Q: What does HSE06 on r2SCAN+rVV10 geometries give for polar orthorhombic ZrO2 (No. 29) with Al on 6.25% of cation sites, filling adjacent cation planes perpendicular to the b axis one after another, and compensating vacancies on 1.56% of O sites (no applied stress or strain, modeled with a Zr30Al2O63 cell) (remark: not checked against measurements)?
A: The computed band gap E_g (counting any defect levels) is 5.26 eV.

Task: estimate the r2SCAN ΔSCF result for Os on Hf's site in monoclinic HfO2 [P21/c] (charge -2, atom: O with 3 Hf at 2.06 to 2.11 Å, 2.9 Å from the defect) (remark: such values missed their lab check).
Answer: O 1s core-level shift relative to the same site in the perfect crystal -1.12 eV, O 1s core-level binding energy shift relative to the average over O sites in the perfect crystal -0.88 eV, initial-state contribution to the O 1s core-level shift relative to the same site in the perfect crystal -1.05 eV and screening contribution to the O 1s binding-energy shift with respect to the corresponding site in the pristine crystal -0.07 eV

Q: What does DFT-r2SCAN give for an O atom (bonded to 2 In and 1 Ga; 2.81 Å from the defect) at an O vacancy holding two H (charge +2; as one H on metal and a hydroxyl; the missing O was bonded to 1 In, 2 Ga and 1 Zn; nearest metals Ga at 1.8 Å, Ga at 2.3 Å, In at 2.4 Å, Zn at 2.8 Å and Ga at 3.4 Å) in amorphous In-Ga-Zn oxide (In:Ga:Zn = 2:3:1) (remark: such values missed their lab check; a learned potential made the glass)?
A: The C_Q(¹⁷O) is 3.71 MHz and the quadrupolar asymmetry is 0.19.

Q: What does HISS give for Cl on O's site in amorphous In-Ga-Zn oxide (In:Ga:Zn = 3:1:1) (remark: a learned potential made the glass; not checked against measurements; some of the neutral vacancies are shallow in r2SCAN, and may ionise in a larger cell)?
A: The standard deviation over sites of the Fermi level, counted upwards from the conduction band minimum, at which the ion takes two electrons and parts into a neutral O vacancy and a distant ion (charge +1) is 0.38 eV.

Q: What does DFT-HSE06 give for an O vacancy in the interfacial region of orthorhombic Hf0.5Zr0.5O2(100) on amorphous Al2O3 (4.2 Å from interface 1 in a-Al2O3, coordinated by 3 Al) (remark: one site in one model; not converged with the cell's size; a lower structure may be missing; this method missed its lab check; includes rebonding)?
A: The configuration-coordinate difference ΔQ between the +2 and 0 charge states is 10.3 amu^½ Å.

Task: estimate the r2SCAN+rVV10 + harmonic transition-state theory on rescaled r2SCAN geometries and vibrations result for He hopping between interstitial positions in cubic Mo3Si [No. 223] (exposed to helium at 1 bar, assuming the solute remains dilute and no compound precipitates) (remark: not checked against measurements).
Answer: log10 permeability in atoms/(m·s) at 100 °C -64.1, log10 permeability in atoms/(m·s) at 400 °C -28.4 and log10 permeability in atoms/(m·s) at 800 °C -11.8

Task: estimate the r2SCAN+rVV10 result for the ligand transfer F* + SiH2Cl2 → Cl* + SiH2FCl, which hands Cl to a top Zn atom (originally bonded to 4 F and 1 O) on fluorinated wurtzite ZnO(10-10), with 11.9 F per nm² (1.34 nm² cell) (remark: not checked against measurements; the surface is metastable, as it has a lower form).
Answer: initial-state adsorption energy E_ads (negative values indicate binding) -0.55 eV, E_rxn, isolated reactants to isolated products -0.99 eV, ΔE_rxn (separated reactants → adsorbed products, before desorption) -1.63 eV and E_des(product) 0.63 eV

Task: estimate the r2SCAN+rVV10 result for a Mn cluster with 4 atoms on θ-TaN(0001), the next N sites being fully occupied by NH (most favorable adsorption geometry found, cluster unreacted with the surface) (remark: this method missed its lab check; rests on an intact structure that is metastable against reacting with the surface; the program warned about an electronic state; the slab's magnetism may be an artefact; an idealized termination).
Answer: E_b/n relative to isolated adatoms (positive = attractive) -0.27 eV, detachment energy of one atom to an isolated adatom 0.29 eV, binding energy per atom relative to free atoms (positive = bound) 2.36 eV and binding energy relative to separate adsorbed clusters of 2 and 2 atoms (positive if bound) 0.10 eV

Task: estimate the PW6B95-D3(BJ)//ωB97X-D3(BJ) result for gas-phase ligand exchange between Ga(CH3)2F and Al(CH3)3 to form Ga(CH3)3 and Al(CH3)2F (remark: not checked against measurements).
Answer: H(products) − H(reactants) at 298 K -68.8 kJ/mol

Task: estimate the r2SCAN on r2SCAN+rVV10 geometries result for a Cl atom (in Cl3Si; bonded to Si; one of 3 alike) of the adsorbed product of the step Si-H* + SiCl4 → Si-SiCl3* + HCl on dimerized (100) surface of Si0.5Ge0.5 with (2×1) periodicity and one hydrogen atom adsorbed on each dimer atom (adsorption density 0.82 nm⁻²) (remark: one random arrangement of the alloy; the product may have lower forms).
Answer: Bader atomic charge q(Cl) in the electronic ground state -0.74 e, Bader charge of Cl with the core hole (hole charge included) 0.00 e and adsorbate's uptake of Bader electrons in response to core ionisation (overstates the charge transfer) 0.33

Task: estimate the transition-state theory on RPBE with PBEsol's prefactor result for isolated Au(ads) on biaxially strained Ti(0001) (ε = −1.5%, compressive) (remark: not checked against measurements; only a scale, as the barrier is under 3 kT).
Answer: surface-diffusion hop rate per path, lowest-barrier direction, 100 °C 1.2e+11 s⁻¹, surface-diffusion hop rate per path, lowest-barrier direction, 250 °C 2.5e+11 s⁻¹ and surface-diffusion hop rate per path, lowest-barrier direction, 400 °C 3.8e+11 s⁻¹

Task: estimate the DD-r2SCAN result for Pt_C in cubic C [No. 227] (μ_tot(q = 0) = 2 μB, μ_tot(q = -1) = 3 μB, q = 0 in a metastable atomic configuration) (remark: such values missed their lab check).
Answer: photon energy of vertical emission on electron capture at charge 0, if radiative 1.57 eV, vertical electron photoionization energy of the defect in charge state -1 1.98 eV, vertical optical emission energy, defect to valence band, charge -1 before capture 3.60 eV and E_abs for hole photoemission to the valence band from q = 0 (vertical) 4.01 eV

Q: What does r2SCAN ΔSCF on HSE06+D3(BJ) geometries give for a Hf atom (bonded to 6 O at 1.99 to 2.21 Å and 1 Cl at 2.64 Å; bonded to the added Cl; 2.3 Å into the amorphous HfO2 from the interface) at an O dangling bond (backed by two Hf) with Cl in place of the O (charge 0; 0.9 Å into the amorphous HfO2 from the interface) in a stack of a-HfO2/1L-WSe2 heterostructure (remark: atoms' shifts narrowly missed their lab check; one small model of the interface; the frozen core made Hf's shifts 21% too large in test molecules)?
A: The Hf 4f core-level shift relative to the same atom in the defect-free structure is -0.15 eV.

Q: What does LDA + Landauer transport give for Ni at the Σ7(321)[-111] symmetric tilt GB in fcc Rh (solute in place of Rh, solute density per area 1.23 nm⁻²) (remark: the same calculation in r2SCAN missed its lab check on pure metals' clean boundaries; what a magnetic solute adds depends strongly on the functional; the functionals differ on the solute's moment; may not be converged; its magnetic state is unsure)?
A: The ΔRA relative to the clean boundary is -0.012 fΩ m², the specific resistance (resistance × area) is 0.493 fΩ m², the electron reflection coefficient R (mean) is 53.1 % and the conductance per area from the Landauer formula is 1.077 ×10¹⁵ S/m².

Task: estimate the r2SCAN+rVV10 result for the band of the antisymmetric N-C stretch of CH3 bonded to N (3 modes per cell) at the reacting site after the step Ge-H* + Hf(NMe2)4 → Ge-Hf(NMe2)3* + HNMe2 on Ge(111):H with one H on every atop site (computational cell 1.2 nm² in area) (remark: the product may have lower forms).
Answer: harmonic wave number of the lowest-energy mode in the band 1173 1/cm and highest harmonic normal-mode frequency within the band 1178 1/cm

Q: What does DFT-PBEsol give for the band of the umbrella of CH3 bonded to N (mixed with the antisymmetric deformation of CH3 bonded to Si; 2 modes per cell) at the reacting site after the step SiMe3(NMe2) → SiMe3* + NMe2* on bare Cu(100) (1.0 nm² cell) (remark: not checked against measurements; the product may have lower forms)?
A: The infrared intensity I_⊥ (per cell, field perpendicular to the surface plane) is 0.1 km/mol.

Task: estimate the ωB97X-D3(BJ) result for the transition state of the gas-phase protolysis Si(OCH3)3(OH) + H2O → Si(OCH3)2(OH)2 + CH3OH (singlet path).
Answer: imag. freq. (abs. value) 809 1/cm and q_Hirshfeld (first reactant fragment) -0.01 e

Q: What does rev-vdW-DF2 give for Co/Si-terminated CoSi2(110) with adsorbed CH3CH(CH3)NCHCH3?
A: The shortest C-Si distance (adsorbate C, surface Si) is 1.95 Å, the shortest N-Si distance (adsorbate N, surface Si) is 1.75 Å, the intra-adsorbate C–C bond length is 1.53 Å and the max. C-N bond length (adsorbate) is 1.49 Å.

Q: What does r2SCAN ΔSCF on HSE06 geometries give for an O atom (bonded to 1 Si at 1.61 Å and 1 Zr at 1.94 Å with an angle of 136°; 2.8 Å from the defect's centre; 0.4 Å into the amorphous SiO2 from the interface) at an O vacancy (charge 0; 0.3 Å into the amorphous ZrO2 from the interface) in a stack of non-crystalline ZrO2 layer over a non-crystalline SiO2 underlayer (remark: atoms' shifts narrowly missed their lab check; one small model of the interface; includes this model's interface dipole)?
A: The O 1s chemical shift from the average binding energy in the bulk-like region of the amorphous ZrO2 in the absence of the defect is 0.19 eV.

Task: estimate the PBEsol on rescaled r2SCAN geometries result for cleavage fracture on (111) planes in cubic BeTe [No. 216] (cleaved between atomic layers 2.45 Å apart, one surface Be-terminated and the other Te-terminated) (remark: not checked against measurements; may depend on the slab's thickness).
Answer: work of cleavage into two relaxed (1×1) surfaces 2.38 J m-2 and rigid decohesion energy (sum over both surfaces, no relaxation) 2.57 J m-2

Task: estimate the r2SCAN ΔSCF on r2SCAN+rVV10 geometries result for a surface Si atom (bonded to 4 Si, and to O of the adsorbate; level with the adsorbate-free surface's top heavy atom) beside intact adsorbed MeOH on clean Si(111) 2×2, adatom/rest-atom reconstructed (adsorption density 0.65 nm⁻²) (remark: the real surface's full reconstruction is left out).
Answer: Si 2p3/2 BE (vs. E_vac of the adsorbate-free surface, one-point calibration to experiment) 105.23 eV, Si 2p3/2 binding energy shift relative to the substrate peak 1.15 eV, initial-state contribution to the Si 2p3/2 core-level shift relative to the substrate peak 1.27 eV and final-state (screening) contribution to the Si 2p3/2 binding energy shift from the substrate line -0.12 eV

Task: estimate the DFT-HSE06 result for a nearest-neighbor N_O–V_O pair in cubic MgO [No. 225] (spin-1/2 center with charge +2 and roughly C2 symmetry).
Answer: total magnesium spin population 0.05 electrons, total nitrogen spin population 0.80 electrons and total oxygen spin population 0.15 electrons

Q: What does PBEsol on HSE06 geometries give for a nearest-neighbor Ga_Ge–V_O pair in rutile GeO2 (charge 0, spin 1/2, about Cs symmetry, nucleus: Ge with 5 O at 1.79 to 1.85 Å, 3.63 Å from the atom with the most spin) (remark: this charge is never the stable one)?
A: The germanium-73 quadrupole coupling constant (QCC) is -21.0 MHz and the Voronoi spin population of the atom is 0.062 electrons.

Task: estimate the PBEsol on HSE06 geometries result for Os on In's site in bixbyite In2O3 [Ia-3] (charge +2, spin 3/2, on the In site with 6 O at a mean 2.18 Å, about S6 symmetry, nucleus: O with 4 In at 2.16 to 2.21 Å, 4.49 Å from the atom with the most spin, mean of 6 alike).
Answer: ¹⁷O isotropic hyperfine coupling constant -0.45 MHz, axial component of the ¹⁷O hyperfine tensor, (A∥ − A_iso)/2 -0.21 MHz, ¹⁷O quadrupole coupling constant 0.91 MHz and Voronoi spin population of the atom 0.005 electrons